Task: estimate the r2SCAN ΔSCF on r2SCAN+rVV10 geometries result for an O atom (in C3H6O; bonded to C, and to Si of the surface) of reacted acetone (inserted into a surface Si-O bond) on dried amorphous SiO2, with strained, exposed Si and 1.4 free OH per nm² (coverage 0.69 per nm²) (remark: its lab check passed, but had no case like this; one small patch, and a learned potential made the glass; the surface is metastable, as it has a lower form; other products may be lower).
Answer: O 1s XPS peak position on a binding-energy scale zeroed at the adsorbate-free surface's vacuum level and calibrated with one measured line 537.93 eV, O 1s relative binding energy (substrate line set to zero) -0.24 eV, initial-state contribution to the O 1s core-level shift relative to the substrate peak 0.04 eV and screening component of the substrate-referenced oxygen 1s binding-energy shift -0.28 eV